Calculated properties

When outward migration of atomic oxygen at the silicon-terminated (10-12) surface of TaSi<sub>2</sub> (adsorbed oxygen at 9.8 atoms per nm² (10 per cell), only the most loosely bound atom below the surface, moving from its most favorable site between 2.15 and 4.3 Å deep to the most favorable one at most 2.15 Å deep) is calculated with BEEF-vdW on rescaled rev-vdW-DF2 geometries (remark: not checked against measurements; the saddle leads to a state with a displaced host atom; not the effective barrier, as the route passes a lower minimum that would trap the atom), the energy of the saddle point relative to the starting site (without zero-point energy) is 0.71 eV.
We ran r2SCAN+rVV10 on rescaled rev-vdW-DF2 geometries on near-surface O out-diffusion in W(110) (surface coverage of 5.3 O atoms per nm², 3 per supercell, most weakly adsorbed atom going from its most favorable site no deeper than 2.15 Å to its most favorable surface site, the rest left on the surface) (remark: not checked against measurements; metastable, as a structure with another adatom moved lies lower; the saddle leads to a state with another adatom moved; not the effective barrier, as the route passes a lower minimum that would trap the atom) and found that its energy of the saddle point relative to the starting site (without zero-point energy) is 0.03 eV.
We ran r2SCAN+rVV10 on rescaled rev-vdW-DF2 geometries on outward diffusion of N at the Al/Rh-terminated RhAl(110) surface (the most weakly bound atom of an adsorbed layer of 5.3 N atoms/nm² (4 per cell), with the others left on the surface, from its most stable site up to 2.15 Å deep to that on the surface) (remark: not checked against measurements; the highest saddle may be that of a move along the surface; not the effective barrier, as the route passes a lower minimum that would trap the atom) and found that its energy of the saddle point relative to the starting site (without zero-point energy) is 0.63 eV.
We ran rev-vdW-DF2 on O diffusion into the Pd(111) surface (1.7 O/nm², most stable site at depth ≤ 2.15 Å → most stable site at 2.15–4.3 Å depth) (remark: not checked against measurements; not the effective barrier, as the route passes a lower minimum that would trap the atom) and found that its energy of the saddle point relative to the starting site (without zero-point energy) is 1.11 eV.